Calculated properties

Compound & Symmetry & Functional & Shortest interatomic distance [Å] \\
\hline
Al$_{5}$InP$_{3}$As$_{3}$ & Cm & PBEsol & 2.383 \\
YGaAl$_{2}$N$_{4}$ & C2/m & r²SCAN & 1.971 \\
HfTi5N6 & C2/m & PBEsol & 2.061 \\
MgCd$_{2}$SeTe$_{2}$ & Cm & r²SCAN & 2.562 \\